Calculated properties

[DFT-PBE] lithium niobate in Cmcm, no. 63: ΔE relative to R3c = 103.5 meV/atom
[DFT-PBEsol] ilmenite-type zinc metagermanate: ΔE relative to R3c = -61.10 meV/atom
[DFT (LDA)] LiTaO3 in P4/mbm (remark: doubtful: it includes the strain energy of another functional's geometry): ΔE relative to R3c = 105.9 meV/atom